DFT (LDA) predicts that CrVAs2Cl2 (P-6m2) (on the lattice of CrTaAs2Cl2) has a net magnetic moment μ of 0.07 μ_B/atom. PBE+D3(BJ) predicts that Cd2 Mg1 O6 Sn3 (P4mm, no. 99) (at 3 GPa) has a relative change in volume ΔV/V_0 of -7.350 %. DFT-PBEsol predicts that Ag1 Au1 Sn8 (C222, no. 21) (on the lattice of NiAuSn8) has a mean nearest-neighbor separation of 2.808 Å and a mean Ag-site bond distance (CN = 8) of 2.831 Å. DFT (r2SCAN) predicts that Br1 F1 Rb2 (P4/mbm, no. 127) (+1% uniaxial strain along [100], other dimensions held) has a strain-induced change in total energy of 0.275 meV atom⁻¹ and an axial stress under uniaxial loading (tensile positive) of 0.287 GPa. SevenNet-l3i5 (machine-learned potential) gives Co1 Si2 (P6/mmm, no. 191) an E_f of 0.17 eV/atom. When Co1 Si2 (Fm-3m) is measured, the formation enthalpy is -24.6 kcal/mol (298 K). DFT (r2SCAN) gives ScLaBiFeO6 (R3) (-0.75% uniaxial strain along [0001]) (remark: not the ground state) a mean transverse normal strain of 0.145 %. DFT-PBEsol gives Al1 Fe1 Pt1 Rh1 (Pmmm, no. 47) (+2% uniaxial strain along [010]) a net magnetic moment μ of 0.95 μ_B/atom. Stillinger-Weber (force field) predicts that Hg2 S1 Se1 (Cm, no. 8) (remark: without LO-TO splitting) has a highest phonon wavenumber at q = 0 (without LO–TO splitting) of 339 cm^-1.